| compound | functional | result |
|---|---|---|
| B for Si in plane 4 (site 4, with 4 Si as neighbours) at a contact of amorphous Ti0.50Si0.50 on Si, sample 1 | r2SCAN (VASP, relaxed) | segregation energy from the bulk -0.575 eV; shift of the electron barrier 0.527 eV; volume added by the dopant -12.3 Å³ |
| B for Si in plane 3 (site 1, with 4 Si as neighbours) at a contact of amorphous Zr0.50Si0.50 on Si, sample 3 | r2SCAN (VASP, relaxed) | segregation energy from the bulk -0.469 eV; shift of the electron barrier 0.550 eV; volume added by the dopant -11.2 Å³ |
| Ga_Si at the a-Ti0.50(Si,Ge)0.50/Si0.5Ge0.5 contact (sample 11, plane 1, site 1, neighbours: 2 Ge, 2 Si) | HSE06 + SOC | segregation energy from the bulk -0.665 eV; shift of the electron barrier 0.630 eV |
| P for Si in plane 4 (site 1, with 4 Si as neighbours) at a contact of amorphous Ti0.50Si0.50 on Si, sample 10 | PET-MAD (a learned potential, unrelaxed) | segregation energy from the bulk -0.121 eV |
| sulfur in place of silicon on the film side of the interface between amorphous Ti0.50(Si,Ge)0.50 and the underlying Si0.5Ge0.5 (site 11, surrounded by 7 Ti and 2 Si, sample 7) | PET-MAD (a learned potential, unrelaxed) | segregation energy from the bulk -1.64 eV |
| Ga for Si in plane 3 (site 1, with 4 Si as neighbours) at a contact of amorphous Co0.50Si0.50 on Si, sample 3 | HSE06 (our DFT code, unrelaxed) | segregation energy from the bulk -0.229 eV; shift of the electron barrier 0.502 eV |
| Si/amorphous Hf0.50Si0.50 interface (sample 3) with In in place of Si at site 4 of layer 2 (neighboring atoms: 2 Hf and 4 Si) | PET-MAD (a learned potential, unrelaxed) | segregation energy from the bulk -0.908 eV |
| Ga_Si at the a-Ti0.50Si0.50/Si contact (plane 3, site 1, 4 Si neighbours, wide sample 6) | HSE06 + SOC | segregation energy from the bulk -0.648 eV; shift of the electron barrier 0.298 eV |
| In for Si in plane 2 (site 4, with 1 Ti and 4 Si as neighbours) at a contact of amorphous Ti0.50Si0.50 on Si, sample 22 | PET-MAD (a learned potential, unrelaxed) | segregation energy from the bulk -1.04 eV |
| Sb for Ge in the film (site 5, with 2 Ti, 2 Ge and 2 Si as neighbours) at a contact of amorphous Ti0.50(Si,Ge)0.50 on Si0.5Ge0.5, wide sample 9 | r2SCAN (VASP, relaxed) | segregation energy from the bulk -1.10 eV; shift of the electron barrier -0.0327 eV; volume added by the dopant 5.48 Å³ |
| In at film void site 3 (neighbors Ti ×4, Ge ×3, Si ×3) in a-Ti0.50(Si,Ge)0.50/Si0.5Ge0.5 contact stack sample #17 | PET-MAD (a learned potential, unrelaxed) | segregation energy from the bulk 1.01 eV |
| S_Si in the film at the a-Ti0.50Si0.50/Si interface (sample 7, site 3, neighbors: 7 Ti, 1 Si) | r2SCAN (VASP, relaxed, force limit: 0.01) | segregation energy from the bulk -2.35 eV; shift of the electron barrier -0.0076 eV; volume added by the dopant -0.0390 Å³ |
| B for Ge in plane 4 (site 3, with 3 Ge and 1 Si as neighbours) at a contact of amorphous Ti0.50(Si,Ge)0.50 on Si0.5Ge0.5, sample 3 | r2SCAN (VASP, relaxed) | segregation energy from the bulk -0.189 eV; shift of the electron barrier 0.663 eV; volume added by the dopant -15.9 Å³ |
| As_Si at the a-Ti0.50Si0.50/Si contact (plane 4, site 1, 4 Si neighbours, wide sample 5) | HSE06 + SOC | segregation energy from the bulk -0.607 eV; shift of the electron barrier -0.505 eV |
| Si/amorphous Ti0.50Si0.50 interface (sample 17) with Sb in place of Si at site 3 of layer 2 (neighboring atoms: 1 Ti and 4 Si) | r2SCAN (VASP, relaxed, spin orbit: False) | segregation energy from the bulk -0.583 eV; shift of the electron barrier -0.190 eV; volume added by the dopant 10.8 Å³ |
| Sn_Si in the film at the a-Ti0.50Si0.50/Si interface (sample 23, site 3, neighbors: 5 Ti, 2 Si) | r2SCAN (VASP, relaxed, force limit: 0.01) | segregation energy from the bulk -0.429 eV; shift of the electron barrier -0.0486 eV; volume added by the dopant 4.21 Å³ |